transition-state theory on ωB97M-V//r2SCAN+rVV10 predicts that tricarbonyl(trimethylenemethane)ruthenium adsorbed on a full inhibitor layer of acetylacetone (enol) (bound by Hacac + NH2* → C5H7O2* + NH3; 3.4 per nm²) on a-Si3N4 surface bearing 4.3 NH2 groups and 4.3 NH groups per nm² (lateral cell area 1.16 nm², under 10 Pa of gas) (remark: not checked against measurements; one patch of a glass that a learned potential made; the slab has a lower form; with estimated vibrations) has a lg θeq for molecular adsorption at 250 °C, with no reactions considered of -9.4. r2SCAN+rVV10 gives atomic O adsorbed on Ge(110), with one H on each top Ge atom (coverage 0.74 per nm²) (remark: not checked against measurements; at best metastable, as a reacted form is lower in r2SCAN+rVV10; a bond of the surface opens) an E_ads (negative for stable adsorption) of -4.85 eV and an adsorption energy E_ads, with ½ E(O2) as the adsorbate reference of -2.01 eV. DFT (r2SCAN) gives an unsupported (101) film with a thickness of 0.59 nm, made of WSi2 (I4/mmm, No. 139) (6 atomic layers thick, terminated on each side by Si 0.99 Å above the next W plane before relaxation, current in the [1-1-1] direction at 300 K) (remark: not checked against measurements) a width-normalized ballistic conductance at ΔEF = -0.2 eV of 5.31 G₀/nm, a width-normalized ballistic conductance at ΔEF = -0.1 eV of 5.55 G₀/nm, a width-normalized ballistic conductance at ΔEF = +0.1 eV of 5.21 G₀/nm and a width-normalized ballistic conductance at ΔEF = +0.2 eV of 4.22 G₀/nm. HSE06 (relaxed in HSE06) predicts that oxygen interstitial (O_i) in amorphous In-Ga oxide with In:Ga = 3:1 (at a site where it rests at charge 0 as a peroxide ion, with O bonded to In at 2.13 Å, In at 2.32 Å, In at 2.38 Å, and O bonded to In at 2.14 Å, In at 2.15 Å, Fermi level at the conduction band minimum, against ½O2) (remark: a learned potential made the glass; not checked against measurements, and a related check on crystals missed; one site in one model) has an energy required to form the defect in charge state 0 of 1.22 eV. r2SCAN on r2SCAN+rVV10 geometries predicts that InP(100)-(2×2), ending in P dimers with one H each has an out-of-plane ε∞ in the middle of a thin slab of 9.8. harmonic transition-state theory on optB88-vdW//rev-vdW-DF2 predicts that the reaction MoO2(NH)Br* → MoO2NBr* + H* on Mo/N-terminated β-Mo2N(001) (remark: the same calculation in rev-vdW-DF2 missed its lab check on barriers) has a log10 of the backward rate constant in site⁻¹ s⁻¹ at 300 °C and unit coverages of 1.5. rev-vdW-DF2 predicts that the bond scission of adsorbed CH3NH that gives CH3* and NH* on the Si-terminated (110) surface of Mo3Si (remark: not checked against measurements) has an energy of reaction with all species adsorbed separately of -0.18 eV. r2SCAN + SOC + Boltzmann transport with a constant relaxation time predicts that Au2PbP2 (Cmcm, No. 63) (r²SCAN geometry, a < c < b setting) (remark: the same calculation in r2SCAN missed its lab check on Hall coefficients for a constant mean free path) has an ordinary low-field Hall coefficient RH for B ∥ a at 295 K (negative for electrons) of 3.96 ×10⁻¹⁰ m³/C, a low-field Hall coefficient R0 for H ∥ b at T = 295 K of -3.49 ×10⁻¹⁰ m³/C, an ordinary Hall coefficient R0 in the low-field limit (T = 295 K, H ∥ c, negative for electrons) of -0.301 ×10⁻¹⁰ m³/C and an ordinary ⟨RH⟩ (295 K, B → 0, orientation average) of 0.058 ×10⁻¹⁰ m³/C. HSE06 (partly with r2SCAN force constants) + T-matrix and Boltzmann transport gives a substitutional Au impurity at the Al site in corundum (Al2O3) (charge state -2, off-center Au, free-carrier scattering neglected, defect concentration 1×10²⁰ cm⁻³, directionally averaged) (remark: the same calculation in r2SCAN missed its lab check on dopants that give free carriers; the defect's scattering is probably a little low) a phonon thermal conductivity at 300 K with defect-induced force-constant changes but no mass difference of 28.1 W/(m K). rev-vdW-DF2//r2SCAN+rVV10 predicts that aniline adsorbed on Cu2O(100) with 5.6 bridging OH/nm² (model of native copper oxide) (1.43 nm² surface unit cell) (remark: not checked against measurements) has an adsorption energy for molecular (undissociated) adsorption, negative if favourable of -0.76 eV. DFT (r2SCAN) gives an In atom (bonded to 5 O and 1 H; to 5 O without the defect; 2.24 Å from the defect) at interstitial H (charge -1; as H on metal; nearest metals Ga at 1.6 Å, Ga at 2.2 Å, In at 2.2 Å, Ga at 2.8 Å and Zn at 3.0 Å) in amorphous InGaZnO4 cooled from the melt at 270 K/ps (remark: such values missed their lab check, which had only other elements; a learned potential made the glass; usually not the lowest form at this charge) a ¹¹⁵In quadrupolar coupling constant C_Q of -233 MHz and a quadrupolar asymmetry parameter ηQ of 0.79. r2SCAN + SOC + a Boltzmann size-effect model gives beta-MoB (single-crystalline, specularity parameter p = 0, average over crystal orientations) (remark: not checked against measurements; its bulk resistivity comes from a calculation that missed its lab check) a 295 K resistivity of a 5 nm-thick film of 21.0 μΩ cm, a 295 K resistivity of a 10 nm-thick film of 17.0 μΩ cm, a 295 K resistivity of a 20 nm-thick film of 15.0 μΩ cm and a 295 K resistivity of a 50 nm-thick film of 13.9 μΩ cm. rev-vdW-DF2 predicts that subsurface interstitial Cl under the Al-terminated θ-CuAl2(001) surface (1.4 Cl atoms/nm², most stable site 2.15 to 4.3 Å deep) (remark: metastable, as a structure with a displaced host atom lies lower) has a maximum atomic displacement d_max in the host of 0.87 Å and a deformation energy E_def of the host lattice of 1.73 eV. rev-vdW-DF2 gives SiClI2/NiSi(111) with mixed Ni/Si termination a net QTAIM charge on the adsorbate of -0.13 e, a change in work function due to adsorption of one adsorbate per 1.16 nm² of 0.00 eV and a highest unscaled harmonic adsorbate frequency ω_max of 508 cm^-1. B2GP-PLYP-D3(BJ)//ωB97X-D3(BJ) gives the gas-phase dissociative electron attachment e⁻ + SiPh(OMe)3 → Si(OMe)3 + Ph⁻ (remark: not checked against measurements) a thermodynamic threshold (T = 0 K) of 3.55 eV. rev-vdW-DF2 predicts that CH2CNHCH2* → CH2CNHCH* + H* on Rh(111) has a dTS(C-H), breaking bond of 1.41 Å, an abs(ν_imag) at the TS, rigid slab of 809 cm^-1, a Q_ads^TS (Bader, net) of -0.17 e and a change in forward activation energy on including zero-point energy of -0.20 eV.